| crystal | functional | remark | valence-band edge of the film above that of the substrate [eV] | conduction-band edge of the film above that of the substrate [eV] |
|---|---|---|---|---|
| I-42d CuGaS2(110) on Pnma Ca2Ge(011) | r2SCAN+rVV10 with HSE06 band edges | - | -1.66 | -0.175 |
| RbSmS2(10-14) [R-3m] deposited on SiO2(100) [I-42d] | r2SCAN+rVV10 with HSE06 band edges | 4f levels left out | 2.68 | -2.06 |
| ZrSiO4(100) [I41/amd] deposited on MgTe2O5(110) [Pbcn] | r2SCAN+rVV10 with HSE06 band edges | - | -2.05 | 1.17 |
| Pb3O4(100) [Pbam] deposited on SrTiO3(110) [Pm-3m] | r2SCAN+rVV10 with HSE06 band edges | - | 0.625 | -0.969 |
| AgGaTe2(101) [I-42d] deposited on LiBr(100) [Fm-3m] | r2SCAN+rVV10 with HSE06 band edges | - | 2.31 | -2.76 |
| LaSb5O12(10-14) [R-3m] deposited on NaBr(110) [Fm-3m] | r2SCAN+rVV10 with HSE06 band edges | - | -0.711 | -1.34 |
| Bi2SiO5(100) [Cmc21] deposited on SrTiO3(100) [Pm-3m], fit 2 | r2SCAN+rVV10 with HSE06 band edges | - | 0.278 | 0.680 |
| BaB2O4(11-20) [R3c] deposited on SrS(100) [Fm-3m] | r2SCAN+rVV10 with HSE06 band edges | - | -2.23 | 1.08 |